At the G0W0@ωB97X-D3(BJ)//ωB97X-D3(BJ) level, gaseous GeF(dmamp) (name: (1-dimethylamino-2-methyl-2-propoxo)fluorogermanium) shows a binding energy of occupied level 19 counted down from the HOMO, degenerate levels counted once of 16.9 eV, a binding energy of occupied level 20 counted down from the HOMO, degenerate levels counted once of 17.9 eV and a binding energy of occupied level 21 counted down from the HOMO, degenerate levels counted once of 18.5 eV. At the G0W0@ωB97X-D3(BJ)//ωB97X-D3(BJ) level, gaseous MnO2Cl (name: chlorodioxomanganese) (remark: not checked against measurements; a ground state's spin is unsure) shows a binding energy of occupied level 19 counted down from the HOMO, degenerate levels counted once of 16.4 eV, a binding energy of occupied level 20 counted down from the HOMO, degenerate levels counted once of 25.3 eV, a binding energy of occupied level 21 counted down from the HOMO, degenerate levels counted once of 29.5 eV and a binding energy of occupied level 22 counted down from the HOMO, degenerate levels counted once of 30.2 eV.